Computed values

* Ba5Pt2Au2 (Cmce): r2SCAN meta-GGA mean Bader charge (Ba) 1.18 e, mean Bader charge (Pt) -1.59 e, mean Bader charge (Au) -1.35 e